First-principles data

beryllium phosphide BeP2 (#15), phosphorus-site vanadium
functional: the study of a defect (r2SCAN, against HSE06's band edges)
defect formation enthalpy at mid-gap EF under the growth conditions most favourable to the defect: 3.72 eV

InRe4C14O14I3 (P-1), interstitial H
functional: the study of a defect (r2SCAN+rVV10, against HSE06's band edges)
defect formation enthalpy at mid-gap EF under the growth conditions most favourable to the defect: 1.85 eV

CdSnSb2 (I-42d), interstitial P
functional: the study of a defect (r2SCAN+rVV10, against HSE06's band edges)
defect formation enthalpy at mid-gap EF under the growth conditions most favourable to the defect: 2.41 eV
ΔEf of the interstitial (EF at mid-gap, μ of the pure element): 2.18 eV

S2Sc2Te (#71), Co_{i}
functional: the study of a defect (r2SCAN+rVV10, against HSE06's band edges)
defect formation enthalpy at mid-gap EF under the growth conditions most favourable to the defect: 0.33 eV
ΔEf of the interstitial (EF at mid-gap, μ of the pure element): 0.33 eV